First-principles data

We ran rev-vdW-DF2 on the band of the umbrella of SiH3 bonded to Ge (mixed with the umbrella of SiH3 bonded to Si; one mode per cell) at the reacting site after the step Si2H6(g) → SiH3* + SiH3* (at the two atoms of one dimer (bare Si and bare Ge)) on otherwise H-passivated Si(001)-(2×1) surface (slab model with a cell area of 2.4 nm²) (remark: not checked against measurements; the product may have lower forms) and found that its infrared band strength per cell for out-of-plane polarisation is 31 km/mol. When the band of the bend of OH bonded to Hf and Zr (mixed with the Hf-O stretch of OH bonded to Hf and Zr; the lower in wavenumber of 2 such; one mode per cell) at the reacting site after the step Hf-O-H* + ZrCl4 → Hf-O-ZrCl3* + HCl (earlier: HfCl4 binds at O-H and loses Cl as HCl, then H2O replaces the grafted group's Cl with OH, releasing HCl (three times)) on OH-terminated α-cristobalite SiO₂(101) with 4.9 single Si-OH groups per nm² (slab model with a cell area of 1.6 nm²) is calculated with DFT-PBEsol (remark: not checked against measurements; the product may have lower forms), the infrared band strength per cell for out-of-plane polarisation is 86 km/mol.